Simulation summary

[DFT-HSE06] 4H-CSi [P6₃mc], B(C)-Mg(Si) complex, most stable geometry for each charge state (remark: not checked against measurements): change in defect formation energy at -1.5% volumetric strain under hydrostatic deformation, charge state -2, Fermi level at the VBM = 274 meV, change in defect formation energy at +1.5% volumetric strain under hydrostatic deformation, charge state -2, Fermi level at the VBM = -271 meV, change in defect formation energy at -2% biaxial strain in the (001) plane for charge state -2, with the Fermi level at the VBM = 690 meV, change in defect formation energy at +2% biaxial strain in the (001) plane for charge state -2, with the Fermi level at the VBM = -1035 meV, ΔE_form (-1% strain, uniaxial stress ∥ [100], q = -2, EF at VBM, most stable orientation) = 31 meV, ΔE_form (+1% strain, uniaxial stress ∥ [100], q = -2, EF at VBM, most stable orientation) = -243 meV
[DFT-HSE06] monoclinic O₂Zr, Sc(Zr)-Sc(Zr) complex, most stable geometry for each charge state (remark: the pair may not be bound; not checked against measurements): change in defect formation energy at -1.5% volumetric strain under hydrostatic deformation, charge state -2, Fermi level at the VBM = 20 meV, change in defect formation energy at +1.5% volumetric strain under hydrostatic deformation, charge state -2, Fermi level at the VBM = 11 meV, change in defect formation energy at -2% biaxial strain in the (001) plane for charge state -2, with the Fermi level at the VBM = 224 meV, change in defect formation energy at +2% biaxial strain in the (001) plane for charge state -2, with the Fermi level at the VBM = -123 meV, strain-induced shift in formation energy for charge state q = -2 with EF at the valence band maximum, uniaxial stress along [100], ε = -1% = 77 meV, strain-induced shift in formation energy for charge state q = -2 with EF at the valence band maximum, uniaxial stress along [100], ε = +1% = -72 meV
[DFT-HSE06] HfO₂ [Pca2₁], Mg(Hf)-Sc(Hf) complex, most stable geometry for each charge state (remark: not checked against measurements): change in defect formation energy at -1.5% volumetric strain under hydrostatic deformation, charge state -1, Fermi level at the VBM = 46 meV, change in defect formation energy at +1.5% volumetric strain under hydrostatic deformation, charge state -1, Fermi level at the VBM = -50 meV, change in defect formation energy at -2% biaxial strain in the (001) plane for charge state -1, with the Fermi level at the VBM = -151 meV, change in defect formation energy at +2% biaxial strain in the (001) plane for charge state -1, with the Fermi level at the VBM = 61 meV, strain-induced shift in formation energy for charge state q = -1 with EF at the valence band maximum, uniaxial stress along [100], ε = -1% = -87 meV, strain-induced shift in formation energy for charge state q = -1 with EF at the valence band maximum, uniaxial stress along [100], ε = +1% = 81 meV
[DFT-HSE06] HfO₄Zr [Pc], Ta(Hf)-Y(Zr) complex, alloy with ordered site occupancies, energetically preferred defect structure taken separately for each charge (remark: the supercell may bias an open shell's anisotropy; not checked against measurements): change in defect formation energy at -1.5% volumetric strain under hydrostatic deformation, charge state -1, Fermi level at the VBM = 107 meV, change in defect formation energy at +1.5% volumetric strain under hydrostatic deformation, charge state -1, Fermi level at the VBM = -97 meV, change in defect formation energy at -2% biaxial strain in the (001) plane for charge state -1, with the Fermi level at the VBM = 144 meV, change in defect formation energy at +2% biaxial strain in the (001) plane for charge state -1, with the Fermi level at the VBM = -131 meV, strain-induced shift in formation energy for charge state q = -1 with EF at the valence band maximum, uniaxial stress along [100], ε = -1% = -14 meV, strain-induced shift in formation energy for charge state q = -1 with EF at the valence band maximum, uniaxial stress along [100], ε = +1% = 14 meV